Calculated properties

Er₅Au₂Bi (I4/mcm, No. 140) / DFT (r2SCAN) / real part of the dielectric function at 633 nm -2.6 / imaginary part of the dielectric function at 633 nm 14
Sc₆Te₃Se₂S (C2/m, No. 12) / DFT (r2SCAN) / real part of the dielectric function at 633 nm -1.0 / imaginary part of the dielectric function at 633 nm 8.7
Sc3IrCu2Al3 (P-62m) / DFT (r2SCAN) / real part of the dielectric function at 633 nm -1.2 / imaginary part of the dielectric function at 633 nm 17
Mg₆Ag₂In (Immm, No. 71) / DFT (r2SCAN) / real part of the dielectric function at 633 nm -28 / imaginary part of the dielectric function at 633 nm 17
LaZrGa₃ (Cmcm, No. 63) / DFT (r2SCAN) / real part of the dielectric function at 633 nm 4.1 / imaginary part of the dielectric function at 633 nm 18
YZrNi4Ga2 (P-6m2) / DFT (r2SCAN) / real part of the dielectric function at 633 nm -0.34 / imaginary part of the dielectric function at 633 nm 15
CuAl (Pmma, No. 51) / DFT (r2SCAN) / real part of the dielectric function at 633 nm -5.3 / imaginary part of the dielectric function at 633 nm 46
Ca2Zn2In (Cmmm) / DFT (r2SCAN) / real part of the dielectric function at 633 nm -7.3 / imaginary part of the dielectric function at 633 nm 6.6
Ca₃Pt₃Ga₈ (C2/m, No. 12) / DFT (r2SCAN) / real part of the dielectric function at 633 nm -3.3 / imaginary part of the dielectric function at 633 nm 23
FeNi₂Rh (I4/mmm, No. 139) / DFT (r2SCAN) / real part of the dielectric function at 633 nm -7.1 / imaginary part of the dielectric function at 633 nm 35
AgZn₆Ga (Amm2, No. 38) / DFT (r2SCAN) / real part of the dielectric function at 633 nm -36 / imaginary part of the dielectric function at 633 nm 9.4
BaCu2Sn (P63/mmc) / DFT (r2SCAN) / real part of the dielectric function at 633 nm -2.6 / imaginary part of the dielectric function at 633 nm 12
Ag2AuF8 (C2/m) / DFT (r2SCAN) / real part of the dielectric function at 633 nm -3.1 / imaginary part of the dielectric function at 633 nm 11
Cu₅Au₆As (Immm, No. 71) / DFT (r2SCAN) / real part of the dielectric function at 633 nm -12 / imaginary part of the dielectric function at 633 nm 16
Hf₄Ru₃Zn (Pmmm, No. 47) / DFT (r2SCAN) / real part of the dielectric function at 633 nm 2.0 / imaginary part of the dielectric function at 633 nm 29
Ba2SrZn3 (P4/mmm) / DFT (r2SCAN) / real part of the dielectric function at 633 nm -5.9 / imaginary part of the dielectric function at 633 nm 12
Mg₆Pd₁₆Si₇ (Fm3̄m, No. 225) / DFT (r2SCAN) / real part of the dielectric function at 633 nm -9.6 / imaginary part of the dielectric function at 633 nm 15
Pd3CuAu12 (P4/mmm) / DFT (r2SCAN) / real part of the dielectric function at 633 nm -7.6 / imaginary part of the dielectric function at 633 nm 12
Sr2AlSn3 (Cm) / DFT (r2SCAN) / real part of the dielectric function at 633 nm 0.65 / imaginary part of the dielectric function at 633 nm 20
MgIrGa (I4mm) / DFT (r2SCAN) / real part of the dielectric function at 633 nm 14 / imaginary part of the dielectric function at 633 nm 21
Sc₂SbO (Pmmn, No. 59) / DFT (r2SCAN) / real part of the dielectric function at 633 nm 5.6 / imaginary part of the dielectric function at 633 nm 9.1
SrAg₃Ga (I4mm, No. 107) / DFT (r2SCAN) / real part of the dielectric function at 633 nm -13 / imaginary part of the dielectric function at 633 nm 12
LaYPd₄Al₂ (P6̄m2, No. 187) / DFT (r2SCAN) / real part of the dielectric function at 633 nm -5.8 / imaginary part of the dielectric function at 633 nm 7.4
Zn3Ga3Al (R-3) / DFT (r2SCAN) / real part of the dielectric function at 633 nm -50 / imaginary part of the dielectric function at 633 nm 26